First-principles data

V_Ge near the SiO2/Si0.25Ge0.75(001) interface (Si0.25Ge0.75 strain-relaxed), in the Si0.25Ge0.75, 9.0 Å away from interface 2, site bonded to 3 germanium and 1 silicon atoms / HSE (remark: one site in one model; a nearby site is lower; a lower state of another sort isn't counted; not converged with the cell's size; this method missed its lab check) / transition level above valence band of Si0.25Ge0.75 (-1/-2): 0.37 eV / transition level below conduction band of Si0.25Ge0.75 (-1/-2): 0.46 eV / transition level above valence band of amorphous SiO2 (-1/-2): 4.73 eV / transition level below conduction band of amorphous SiO2 (-1/-2): 2.74 eV